Zn₂CdS₃ (space group Cc)
functional: r2SCAN+rVV10
magnetic moment per atom: 0.00 μB/atom

LiY3Te4 (space group R-3m)
functional: r2SCAN+rVV10
magnetic moment per atom: 0.00 μB/atom

NaP₄N₇ (space group C2/c)
functional: DFT-HSE06
magnetic moment per atom: 0.00 μB/atom

Ga₂Mg₄Nd (space group P4₂/mnm)
functional: DFT-r2SCAN
remark: 4f moments left out
magnetic moment per atom: 0.00 μB/atom

ZrLi₁₁As₅ (space group Cm)
functional: DFT-r2SCAN
magnetic moment per atom: 0.00 μB/atom

Ir₂CaBa₃O₉ (space group P3̄m1)
functional: DFT-r2SCAN
remark: the magnetic order is undecided
magnetic moment per atom: 0.27 μB/atom

Bi4AsTe7 (space group P-3m1)
functional: rev-vdW-DF2
magnetic moment per atom: 0.00 μB/atom

La₃SbO₃ (space group C2/m)
functional: r2SCANh
magnetic moment per atom: 0.00 μB/atom

CuZn3InS5 (space group C2221)
functional: r2SCAN+rVV10
magnetic moment per atom: 0.00 μB/atom

BiWSbO6 (space group C2)
functional: DFT-HSE06
magnetic moment per atom: 0.00 μB/atom

aluminium selenate (space group R3̄)
functional: DFT-r2SCAN
magnetic moment per atom: 0.00 μB/atom

SnHfO₄ (space group P2/c)
functional: r2SCAN+U
magnetic moment per atom: 0.00 μB/atom